Computed values

| formula | symmetry | theory | remark | result |
|---|---|---|---|---|
| Ta₂V₄O₉ | #165 | HSE06 hybrid DFT | - | largest atomic moment 2.18 μB; magnetisation 0.00 T; lead of parallel spins over the best other order -194 meV per magnetic atom |
| GdAg8Hg15CdGa7S32 | P1 | r2SCAN meta-GGA | the magnetic order is undecided | largest atomic moment 6.96 μB; magnetisation 0.05 T; lead of parallel spins over the best other order 0.0 meV per magnetic atom |
| FeIrP₆ | #12 | r2SCAN meta-GGA | the magnetic order is undecided | largest atomic moment 0.87 μB; magnetisation 0.08 T; size of the spin polarisation at Fermi level 66 %; lead of parallel spins over the best other order -3 meV per magnetic atom |
| LiZr₃Al₂N | #227 | r2SCAN meta-GGA | the magnetic order is undecided | largest atomic moment 0.06 μB; magnetisation 0.05 T; size of the spin polarisation at Fermi level 22 %; lead of parallel spins over the best other order 0.0 meV per magnetic atom |
| Zr₃AlO | #221 | r2SCAN meta-GGA | the magnetic order is undecided | largest atomic moment 0.09 μB; magnetisation 0.10 T; size of the spin polarisation at Fermi level 5 %; lead of parallel spins over the best other order 0.7 meV per magnetic atom |
| Ni₉Au₂O₁₃ | #10 | r2SCAN meta-GGA | the magnetic order is undecided | largest atomic moment 1.56 μB; magnetisation 0.03 T; size of the spin polarisation at Fermi level 16 %; lead of parallel spins over the best other order -89 meV per magnetic atom |
| Ni₂₁Cd₅In₉Sb₇ | #174 | r2SCAN meta-GGA | the magnetic order is undecided | largest atomic moment 0.11 μB; magnetisation 0.03 T; size of the spin polarisation at Fermi level 18 % |
| HfVS₃ | #12 | r2SCAN meta-GGA | - | largest atomic moment 2.25 μB; magnetisation 0.00 T; lead of parallel spins over the best other order -137 meV per magnetic atom |
| V₅PtZn₂ | #115 | r2SCAN meta-GGA | the magnetic order is undecided | largest atomic moment 0.49 μB; magnetisation 0.04 T; size of the spin polarisation at Fermi level 27 %; lead of parallel spins over the best other order -1 meV per magnetic atom |
| Cu₇CoW₈O₃₂ | #1 | r2SCAN meta-GGA | - | largest atomic moment 2.52 μB; magnetisation 0.00 T; lead of parallel spins over the best other order -9 meV per magnetic atom |
| Sr₇CrTa₄V₄O₂₄ | #13 | r2SCAN+U | the magnetic order is undecided | largest atomic moment 3.25 μB; magnetisation 0.05 T; lead of parallel spins over the best other order -4 meV per magnetic atom |
| Ba₂CeN₂ | #166 | r2SCAN+U | - | largest atomic moment 0.83 μB; magnetisation 0.00 T; size of the spin polarisation at Fermi level 0.00 %; lead of parallel spins over the best other order -26 meV per magnetic atom |
| ScTiSb | #194 | r2SCAN+rVV10 | - | largest atomic moment 1.26 μB; magnetisation 0.00 T; size of the spin polarisation at Fermi level 0.00 %; lead of parallel spins over the best other order -71 meV per magnetic atom |
| Ca13Pb2Ti15Tc2O48 | P1 | r2SCAN meta-GGA | the magnetic order is undecided | largest atomic moment 3.34 μB; lead of parallel spins over the best other order -25 meV per magnetic atom |
| HfMnB₄ | #65 | r2SCAN meta-GGA | - | largest atomic moment 1.74 μB; magnetisation 0.00 T; size of the spin polarisation at Fermi level 0.00 %; lead of parallel spins over the best other order -29 meV per magnetic atom |
| ScCrV3MoO9 | P-3 | HSE06 hybrid DFT | - | largest atomic moment 2.37 μB; magnetisation 0.00 T; lead of parallel spins over the best other order -85 meV per magnetic atom |
| MnNi2In2 | P-3m1 | r2SCAN meta-GGA | - | largest atomic moment 3.92 μB; magnetisation 0.00 T; size of the spin polarisation at Fermi level 0.00 %; lead of parallel spins over the best other order -10 meV per magnetic atom |
| EuZn₇Ni₈(CN)₃₂ | #121 | HSEsol | the magnetic order is undecided | largest atomic moment 6.71 μB; magnetisation 0.06 T |
| Ba₃SrSn₂RuO₁₀ | #129 | r2SCAN meta-GGA | the magnetic order is undecided | largest atomic moment 1.14 μB; magnetisation 0.10 T; size of the spin polarisation at Fermi level 91 %; lead of parallel spins over the best other order 0.0 meV per magnetic atom |
| RbSr₇Cu₄(AsO₄)₇(SO₄) | #6 | r2SCAN+U | - | largest atomic moment 0.70 μB; magnetisation 0.00 T; lead of parallel spins over the best other order -10.2 meV per magnetic atom |
| K3Co2TaN4 | P-1 | r2SCAN meta-GGA | - | largest atomic moment 1.50 μB; magnetisation 0.00 T; lead of parallel spins over the best other order -56 meV per magnetic atom |
| Mn₂Co₂Ni₂SnGe | #38 | r2SCAN meta-GGA | - | largest atomic moment 3.67 μB; magnetisation 1.24 T; size of the spin polarisation at Fermi level 24 %; lead of parallel spins over the best other order 62 meV per magnetic atom |
| Co₆NbTe₄ | #123 | r2SCAN meta-GGA | - | largest atomic moment 1.80 μB; magnetisation 0.00 T; size of the spin polarisation at Fermi level 0.00 %; lead of parallel spins over the best other order -27 meV per magnetic atom |
| Ac2FeAlO6 | R-3 | r2SCAN+U | - | largest atomic moment 4.00 μB; magnetisation 0.00 T; lead of parallel spins over the best other order -15 meV per magnetic atom |